Within LAK on r2SCAN geometries, a Zn atom (bonded to 4 O; 3.02 Å from the defect) at an O vacancy holding two H (charge 0; as two H on metals; the missing O was bonded to 1 In and 3 Zn; nearest metals Zn at 1.9 Å, Zn at 2.1 Å, Zn at 2.2 Å, In at 2.3 Å and Zn at 3.0 Å) in amorphous ternary oxide containing indium and zinc in a mole ratio of 1 to 3 (remark: such values missed their lab check; a learned potential made the glass) is found to have a quadrupole coupling C_Q of ⁶⁷Zn of 9.6 MHz.
the gas-phase reaction SiI2(CH3)2 → SiI2CH2 + CH4 was studied in ωB97M(2)//PBE0-D3(BJ) (remark: the same calculation in ωB97M-V missed its lab check on main-group barriers), where its activation enthalpy at 298 K (one step) equals 392.0 kJ/mol.
An O atom (of a hydroxyl; neighbours Ga at 1.92 Å (which has 4 O), Ga at 1.96 Å (4 O); H at 0.967 Å; 0.97 Å from the defect) at an O vacancy holding two H (charge +2; as one H on metal and a hydroxyl; the missing O was bonded to 2 In and 1 Ga; nearest metals Ga at 1.7 Å, In at 2.0 Å, In at 2.4 Å, Ga at 3.3 Å and Zn at 3.8 Å) in reduced-density amorphous InGaZnO$_4$ (ρ = 4.75 g cm⁻³) was studied in LAK ΔSCF on r2SCAN geometries (remark: a learned potential made the glass; without the cell's charged background, about 0.2 eV higher per unit of positive charge), where its core-level O 1s binding-energy shift (relative to its element's mean in the defect-free film) equals 2.62 eV.
Within HSE06, wurtzite GaN doped with Ti (12.5% of cation sites), charge-compensated by cation vacancies (4.17% of cation sites) (zero stress, single Ga$_{40}$Ti$_6$N$_{48}$ SQS, monodomain state) (remark: not checked against measurements) is found to have an elastic constant C11 of 321 GPa, an elastic constant C12 of 128 GPa, an elastic constant C13 of 99 GPa, an elastic constant C33 of 322 GPa and an elastic constant C44 of 86 GPa.
Silicon-site iron in Si$_2$N$_2$O [Cmc2$_1$] (charge +1, spin 3/2, about C1 symmetry, nucleus: O with 1 Si at 1.64 Å and 1 Fe at 1.74 Å, 1.74 Å from the atom with the most spin) was studied in HSE06 (remark: the ground state is unsure), where its net p spin on the atom (in its PAW sphere) equals 0.139 electrons.
Within r2SCAN+rVV10, a rutile TiO$_2$ supercell (8 formula units) containing 1 oxygen vacancy and 2 Ga substituting for Ti (coherent epitaxial (101) film on SnO$_2$, most stable of the arrangements tested, P1 structure, in the ideal rutile frame) (remark: not checked against measurements; for one orientation of the dopants; undoped rutile TiO2 comes out much too soft; includes local shifts around the defects) is found to have a mean polar displacement of Ti along a of 0.132 Å, a mean polar displacement of Ti along b of 0.075 Å and a mean polar displacement of Ti along c of 0.086 Å.
W_Se in free-standing monolayer 2H-WSe$_2$ under 2% biaxial tensile strain was studied in r2SCAN+rVV10, where its most stable charge with Fermi level in mid gap equals 0.00 e.
Within r2SCAN, an O atom (bonded to 1 In and 2 Zn; 2.73 Å from the defect) at interstitial H (charge -1; as H on metal; nearest metals In at 1.9 Å, In at 2.0 Å, In at 2.7 Å, Zn at 2.9 Å and In at 3.2 Å) in amorphous 3:1:1 indium-gallium-zinc oxide (remark: not checked against measurements; a learned potential made the glass; usually not the lowest form at this charge; includes a lasting rearrangement of the glass; without the cell's charged background, about 0.2 eV higher per unit of positive charge; with the core hole its sign may differ) is found to have an initial-state O 1s binding-energy shift (relative to its element's mean in the defect-free film) of -0.71 eV and an initial-state O 1s binding-energy shift (relative to the same atom without the defect) of -0.13 eV.
anatase TiO2 with 1 Ga for Ti and 1 interstitial H in 8 formula units (lowest arrangement found, stress-free, space group P1, the ideal anatase cell's axes a ≤ b, single domain at 0 K and fixed strain) was studied in LDA (remark: the same calculation in r2SCAN+rVV10 missed its lab check), where its permittivity between fields of ±1 MV/cm (along b) equals 44.7, its polarization induced by 1 MV/cm (along b, in the stiffer sense) equals 3.83 μC/cm², its energy density stored at 1 MV/cm (along b, in the stiffer sense) equals 1.90 J/cm³, its polarization induced by 1 MV/cm (along b, in the softer sense) equals 3.91 μC/cm² and its energy density stored at 1 MV/cm (along b, in the softer sense) equals 1.95 J/cm³.
Within PBE0-D3(BJ)/SMD//B3LYP-D4 with no outer waters, the aqueous conversion of [Cu(C4H4NO2)(H2O)4]⁺ (square pyramidal, doublet, ligand bound by 1 amide N) to [Cu(C4H4NO2)(H2O)3]⁺ (square planar, doublet, ligand bound by 1 amide N) (balanced by liquid water; ligand, in any protonation state: succinimidate) (remark: not checked against measurements) is found to have a standard Gibbs energy change at 25 °C of 7.7 kJ/mol.
Within optB88-vdW on rev-vdW-DF2 geometries, an ordered monolayer of the phosphonic acid C12H11O3P (R-PO(OH)2 → RPO3H* + H*, R = biphenyl-4-yl, H* on a surface anion) on Al$_2$O$_3$(0001) (α phase, clean surface) (3.41 × 10¹⁴ molecules/cm², 2 per cell) (remark: this kind of calculation missed its lab check; such changes were mostly too negative; protons moved, so the layer isn't quite the equation's product; includes a rearrangement of the surface) is found to have a change in work function on coating (the step in the vacuum level, with no band bending) of -1.21 eV.
Within RPBE on r2SCAN geometries, Pd-for-Ta substitution in amorphous Ta$_2$N (averaged over the different sites) (remark: not checked against measurements; a learned potential made the glass) is found to have a substitution energy (against bulk Pd and bulk Ta) of 1.12 eV.